* Hf3Si2 (space group P4/mbm, No. 127): PBEsol average volume per atom 17.6 Å3/atom